Relaxed structures from a DFT study of Ti substituting for Rh at the coincidence interface of RhAl(110) with O-terminated α-quartz SiO2(0001)

They can include metastable forms and reference structures, such as a clean host or a free molecule. Learned potentials proposed many of the starting structures, and made any amorphous part.

A slab (Al61O72Rh60Si30Ti, net moment 1.9 μB), relaxed in r2SCAN with the first 38 atoms held:
224
Lattice="0 8.4245 0 -14.8926 0 0 0 0 36.87" pbc="T T F"
Si -5.125 2.963 15.341
Si -7.641 7.001 15.289
Si -2.621 7.114 15.312
Si -10.2 2.523 15.372
Si -0.187 2.791 15.373
Si -12.622 6.789 15.406
O -1.437 8.027 15.895
O -3.936 3.695 16.121
O -11.61 2.44 16.175
O -14.025 6.661 16.205
O -8.972 6.839 16.205
O -6.437 7.47 16.239
O -1.427 2.673 16.416
O -6.325 2.757 16.416
O -9.073 2.814 16.507
O -14.063 3.468 16.507
O -3.625 6.866 16.564
O -11.574 7.216 16.624
Al -0.347 7.653 17.193
Al -12.498 3.417 17.413
Al -9.851 7.687 17.483
Al -3.614 3.521 17.828
Al -6.742 3.625 17.899
Al -0.682 3.595 17.859
Al -6.664 7.776 17.946
Al -9.608 3.59 18.023
Al -3.731 7.873 18.018
Rh -2.101 1.332 18.122
Al -12.581 7.77 18.12
Rh -14.122 1.272 18.214
Rh -8.294 1.284 18.189
Rh -11.154 1.368 18.217
Rh -5.258 1.433 18.183
Rh -11.219 5.459 18.215
Rh -14.065 5.607 18.196
Rh -8.239 5.644 18.19
Rh -5.18 5.597 18.221
Rh -2.212 5.625 18.195
O -2.747 1.036 6.501
O -8.438 1.5 6.646
O -6.134 5.409 6.63
O -11.153 5.581 6.606
O -4.101 1.059 6.682
O -13.623 1.513 6.815
O -1.944 4.702 6.779
O -10.153 6.409 7.566
O -5.231 6.353 7.578
O -12.614 2.353 7.749
O -7.537 2.224 7.771
Si -8.526 0.997 8.181
Si -3.429 1.28 8.245
Si -6.108 5.149 8.226
Si -11.075 5.219 8.18
Si -2.045 4.264 8.333
Si -13.467 1.124 8.382
O -2.78 2.787 8.407
O -10.401 3.881 8.716
O -7.962 8.016 8.658
O -12.765 8.185 8.821
O -2.747 8.322 8.808
O -5.371 3.909 8.885
O -9.788 1.351 9.119
O -0.625 3.974 9.097
O -2.642 5.586 9.11
O -4.756 1.387 9.22
O -7.345 5.526 9.183
O -12.264 5.624 9.189
O -14.659 1.446 9.415
Si -10.3 2.715 9.815
Si -7.878 6.906 9.822
Si -2.874 7.042 9.808
Si -12.751 6.986 9.907
Si -5.294 2.706 9.958
Si -0.334 2.789 10.141
O -11.738 2.402 10.496
O -9.327 6.581 10.476
O -14.213 6.782 10.521
O -4.344 6.966 10.497
O -6.757 2.418 10.595
O -1.681 2.393 10.93
O -9.271 3.176 10.969
O -1.808 7.322 11.014
O -6.887 7.452 10.975
O -4.26 3.16 11.123
O -11.75 7.338 11.13
O -14.118 3.272 11.211
Si -5.421 7.316 11.645
Si -12.655 2.884 11.743
Si -7.829 2.985 11.665
Si -10.259 7.104 11.69
Si -0.36 7.159 11.691
Si -2.863 2.931 11.887
O -9.689 0.086 12.223
O -7.354 4.411 12.238
O -5.077 0.29 12.392
O -12.022 4.199 12.415
O -14.748 0.05 12.514
O -2.445 4.347 12.542
O -12.723 1.697 12.841
O -0.383 5.971 12.783
O -5.463 6.132 12.752
O -7.978 1.952 12.901
O -10.267 6.045 12.927
O -3.005 1.811 13.032
Si -8.834 0.705 13.441
Si -6.4 4.995 13.406
Si -13.698 0.651 13.589
Si -4.081 0.746 13.585
Si -11.129 4.848 13.581
Si -1.36 4.96 13.559
O -5.506 3.806 14.017
O -0.426 3.776 14.144
O -3.324 7.839 14.069
O -7.843 8.046 14.074
O -10.203 3.737 14.289
O -12.767 7.931 14.273
O -9.878 1.15 14.603
O -7.311 5.573 14.606
O -12.121 5.423 14.739
O -14.468 1.421 14.796
O -4.812 1.446 14.836
O -2.077 5.683 14.8
Al -0.719 1.443 20.142
Al -6.707 1.459 20.128
Al -3.682 1.472 20.08
Rh -2.198 3.544 20.123
Rh -14.129 3.57 20.138
Al -6.683 5.682 20.122
Al -3.689 5.669 20.15
Al -0.729 5.676 20.115
Al -9.66 1.449 20.165
Al -12.641 1.462 20.165
Rh -11.143 3.545 20.183
Rh -8.148 3.574 20.155
Rh -5.184 3.57 20.157
Al -12.634 5.652 20.189
Al -9.666 5.677 20.157
Rh -14.136 7.744 20.194
Rh -11.12 7.767 20.183
Rh -8.162 7.778 20.183
Rh -5.185 7.797 20.161
Rh -2.221 7.801 20.178
Rh -5.184 1.466 22.249
Al -12.637 3.564 22.222
Al -9.661 3.57 22.219
Al -6.661 3.574 22.222
Al -3.695 3.568 22.207
Al -0.712 3.569 22.203
Al -12.636 7.777 22.218
Al -9.639 7.779 22.241
Al -6.685 7.786 22.218
Al -3.687 7.792 22.217
Al -0.728 7.779 22.235
Rh -14.125 1.461 22.262
Rh -11.142 1.46 22.278
Rh -8.165 1.481 22.267
Rh -2.209 1.483 22.271
Rh -14.131 5.674 22.281
Rh -11.141 5.677 22.275
Rh -8.159 5.672 22.269
Rh -5.185 5.692 22.259
Rh -2.206 5.669 22.263
Al -12.625 1.466 24.349
Al -6.673 1.473 24.346
Al -3.706 1.476 24.346
Rh -14.116 3.572 24.348
Rh -11.141 3.577 24.345
Rh -8.169 3.576 24.343
Rh -5.187 3.581 24.335
Rh -14.121 7.797 24.35
Rh -11.139 7.786 24.346
Rh -8.162 7.794 24.348
Rh -5.191 7.79 24.349
Al -9.654 1.471 24.362
Al -0.718 1.47 24.36
Rh -2.207 3.581 24.36
Al -12.63 5.683 24.355
Al -9.65 5.68 24.36
Al -6.681 5.683 24.351
Al -3.701 5.681 24.35
Al -0.717 5.686 24.365
Rh -2.215 7.796 24.36
Rh -14.121 1.452 26.448
Rh -11.145 1.469 26.417
Rh -8.167 1.469 26.415
Rh -5.192 1.501 26.419
Rh -14.106 5.712 26.427
Rh -11.14 5.681 26.417
Rh -8.167 5.684 26.418
Rh -5.198 5.653 26.419
Rh -2.216 5.688 26.442
Rh -2.2 1.478 26.459
Al -12.612 3.578 26.467
Al -9.652 3.575 26.486
Al -6.71 3.577 26.465
Al -3.711 3.579 26.477
Al -0.69 3.586 26.455
Al -12.602 7.79 26.477
Al -9.658 7.788 26.483
Al -6.683 7.79 26.478
Al -3.731 7.792 26.465
Al -0.712 7.788 26.491
Rh -14.085 3.562 28.456
Rh -11.142 3.565 28.475
Rh -8.158 3.573 28.48
Rh -2.225 3.588 28.526
Rh -11.143 7.782 28.484
Rh -8.173 7.783 28.472
Rh -5.214 7.787 28.462
Rh -2.198 7.753 28.544
Al -3.717 1.385 28.574
Al -9.651 1.466 28.636
Ti -0.65 1.529 28.632
Rh -5.204 3.565 28.55
Al -0.681 5.594 28.56
Al -9.658 5.672 28.639
Al -3.759 5.748 28.578
Rh -14.106 7.753 28.561
Al -12.597 1.465 28.698
Al -6.706 1.454 28.659
Al -12.574 5.659 28.686
Al -6.7 5.689 28.663
Al -3.7 3.565 30.371
Al -0.718 7.685 30.404
